DFT results

crystal  symmetry  functional  atomic volume [Å3/atom]
Ru3Rh  Pmm2  DFT (r2SCAN)  13.5
BaMg2MnTe4  Cmcm  r2SCAN+rVV10  30.3
TaAlGe  F222  DFT (r2SCAN)  16.1
HfFeRhAl  F-43m  DFT (r2SCAN)  14.4
Zr4Zn3Al  P4/mmm  DFT (r2SCAN)  18.5
Sc7Ru2Se2  Imm2  DFT (r2SCAN)  20.2
ScRuRhAl  F-43m  DFT (r2SCAN)  14.8
Pb2HgNpO8  Cmmm  DFT (r2SCAN)  14.6
Tl2CuMn2Se6  C2/m  DFT (r2SCAN)  24.2
Ti3NbV2(PO4)6  R3  r2SCAN+U  12.6
C6H12N5NaO5  P-1  r2SCAN+rVV10  9.1
Ca8Rh2Pt  Cm  DFT (r2SCAN)  29.4
HgZr2Br4  C2/m  r2SCAN+rVV10  30.0
KNbO(SeO3)2  Cmc21  r2SCAN+rVV10  14.7
La5Ga2Sn2  Cmce  DFT (r2SCAN)  32.0
Mg3FeO4  C2/m  r2SCAN+U  9.6
YZnInTe3  P21/m  r2SCAN+rVV10  32.2
Sc2Zr2Zn  I4/mmm  DFT (r2SCAN)  21.6
Li3YSc2Se6  C2/m  DFT (r2SCAN)  21.5
Rh2CuGa  P4/mmm  DFT (r2SCAN)  13.1
LiBiCu2F8  I422  r2SCAN+U  12.2
UTe4Cl6  C2/m  r2SCAN+rVV10  33.8
CsCdPuCl6  Imma  r2SCAN+U  37.5
HfPt9Al2  P4/mmm  DFT (r2SCAN)  15.2
Pd2PtBi6  P-31m  r2SCAN+rVV10  26.6
C14H13BClF2N3O  P-1  r2SCAN+rVV10  9.3
Rb2Ag2GeSe4  Fddd  r2SCAN+rVV10  28.6
Ca5In  C2/m  DFT (r2SCAN)  38.0
Nb12VSn3  Pmmm  DFT (r2SCAN)  18.3
La6PdGa2  P-62m  DFT (r2SCAN)  29.7
BaLa4Mn5O15  C2/m  r2SCAN+U  11.9
ordered Cs0.5Rb1.5NpTe3  C2/m  r2SCAN+rVV10  41.5